When tetragonal TiVO₄ (100) in #119 (7.5 Å film) is calculated with DFT-PBE, the surface energy is 0.4 J/m2.

When In6P2As3Sb in Cm is calculated with PET-MAD-S 1.6 (machine-learned potential), the shear modulus (Hill average) is 25.77 GPa, the Young's modulus (Hill average) is 67.10 GPa, the highest zone-centre vibration of the computed cell is 303.3 cm⁻¹, the Poisson's ratio (Hill average) is 0.302, the Vickers hardness (empirical estimate) is 3.891 GPa and the longitudinal speed of sound in a polycrystal is 4.128 km/s.